Calculated properties

magnesium zinc telluride (MgZn₂Te₃) (space group P3m1, #156), (112̄0) slab, 4.4 Å film; GGA-PBE; electron affinity 3.08 eV